Calculated properties

r2SCAN predicts that the hydrogen interstitial (H_i) in the vicinity of the SiO₂–4H-SiC(1-100) interface (2.9 Å into the 4H-SiC from interface 1, bonded to 1 C + 1 Si at charge +1, bonded to 3 Si at charge -1) (remark: one site in one model; shallow levels aren't counted; its depth differs with its charge) has a thermodynamically stable charge state with E_F at the 4H-SiC valence band maximum of 1 e and a thermodynamically stable charge state with the Fermi level at the 4H-SiC CBM of -1 e.